DFT results

KLaSn2O6 (space group P4/mmm); optB86b-vdW (remark: doubtful); hole mass (harmonic mean over directions): 2.071 m_e
monoclinic HfZr4TiN6 (space group Pm); MACE-MPA-0 (machine-learned potential); shear modulus (Hill average): 131.9 GPa; Young's modulus (Hill average): 337.9 GPa